tetragonal ordered W0.875Mo0.125 in P-4m2 (+2% [110] uniaxial strain, lateral dimensions fixed) was studied in TPSS (remark: doubtful), where its DOS within ~0.2 eV of EF equals 0.390 states/eV per atom.